Simulation summary

At the RPBE ΔSCF on r2SCAN+rVV10 geometries level, a surface Pd atom (bonded to H and 9 Pd; level with the adsorbate-free surface's top heavy atom; one of 2 alike) beside reacted HCl (split into Cl (on Pd) and H (on Pd)) on adsorbate-free Pd(111) (surface coverage 0.95 nm⁻²) (remark: other products may be lower) shows a BE(Pd 3d5/2) relative to the Fermi edge with single-line experimental calibration of 335.02 eV and a binding energy offset of the palladium 3d5/2 photoemission peak from the substrate's own peak of -0.06 eV.